Computed values

crystal, space group, system, theory, remark, result, lab value
Ru2P2SeS, P21, -, PET-OMAD-S (machine-learned potential), -, energy relative to the P-1 order with 36% unlike pairs 4.301 meV/atom, -
In4Al2Sb3As3, P-4m2, +1.2% biaxial strain in the (001) plane, r2SCAN, -, strain normal to the (001) plane -1.249 %, -
tetragonal GdRhP, I4_1md, -, HSE06, -, volume 18.7 Å³ per atom, -
2H-SnS2, P-3m1, -, GW (G0W0@PBE), -, calculated smallest direct gap 2.785 eV, "smallest direct gap = 2.88 eV (CdI2 type (C6), direct transition, optical absorption)"
monoclinic AlSI, P2_1/m, -, r²SCAN+D3(BJ), -, shear modulus (Hill average) 9.65 GPa; Young's modulus (Hill average) 23.70 GPa; Poisson's ratio (Hill average) 0.228, -
orthorhombic VCo5Ga6, Immm, "(010) biaxial strain, ε = +3%", MS-PBEl, -, net moment 0.35 μB per atom, -
orthorhombic MgCd3O4, Cmmm, P2/m-ordered, LDA, -, calculated band gap 0.00 eV, -
trigonal Sn2PtS3Se3, P3m1, "(0001) biaxial strain, ε = +0.8%", rev-vdW-DF2, -, "energy relative to the unstrained cell 1.205 meV/atom; mean in-plane stress, positive in tension 1.025 GPa", -
cubic WAgCoCu, F-43m, -, MGGAC, doubtful, density of states within about 0.2 eV of the Fermi level 0.560 states/eV per atom; largest spin moment on one atom 1.770 μB, -
tetragonal Fe6TlGe, P4/mmm, -, PET-OMat-S (machine-learned potential), without LO-TO splitting, top optical phonon 256 cm⁻¹, -
monoclinic Sr2UP2O10, C2/m, -, PBEsol, -, lowest optical phonon at the zone centre (negative if imaginary) -58.16 cm⁻¹; mean electronic relative permittivity 3.252; long-wavelength refractive index (mean over directions) 1.803, -
hexagonal CaRh3Sn2, P6/mmm, -, LDA, -, lowest optical phonon at the zone centre (negative if imaginary) -74.74 cm⁻¹, -
SbP3N4, Cm, -, PET-OMat-S (machine-learned potential), -, volume 16.1 Å³ per atom, -
monoclinic Pb3Be3S2Se4, Cm, -, r²SCANh, -, calculated smallest direct gap 2.136 eV, -
monoclinic Sn3GeTe4, P2/c, +1.5% strain applied along the [001] axis, r2SCAN, -, "median energy of the optical transitions 1.565 eV; energy relative to the unstrained cell 1.163 meV/atom; uniaxial stress, positive in tension 0.853 GPa", -
monoclinic W2MoCo2Ni7, C2/m, "(010) biaxial strain, ε = -3%", HSE06, -, calculated band gap 0.00 eV, -
rhombohedral Cu2Cr3TaS8, R-3m, magnetic moments in a 120° arrangement, PBEsol, -, mean distance to the nearest neighbour 2.266 Å, -
hexagonal Lu3O, P6_322, -, SevenNet-l3i5 (machine-learned potential), without LO-TO splitting, top optical phonon 192 cm⁻¹, -
Pb4Hf3RuO12, P4/mmm, -, BEEF-vdW, doubtful: it includes the strain energy of another functional's geometry, energy of formation -2.19 eV per atom, -
orthorhombic SnGe5C2, Pmm2, -, PBEsol+SOC, -, density of states within about 0.2 eV of the Fermi level 0.052 states/eV per atom, -
hexagonal Re2GaC, P6_3/mmc, P = 5 GPa, r2SCAN, -, volume 12.3 Å³ per atom, -
cubic Cr3Al, Pm-3n, -, SevenNet-0 (machine-learned potential), -, longitudinal speed of sound in a polycrystal 6.567 km/s; transverse speed of sound in a polycrystal 3.140 km/s; elastic Debye temperature 455.4 K, -
trigonal Hg2ZnSeTe2, P3m1, P = 4 GPa, PBEsol, doubtful, extinction coefficient at 589 nm 1.305, -
orthorhombic HgSnS, Cmcm, P = 2 GPa, MS-B86bl, -, density of states within about 0.2 eV of the Fermi level 0.113 states/eV per atom, -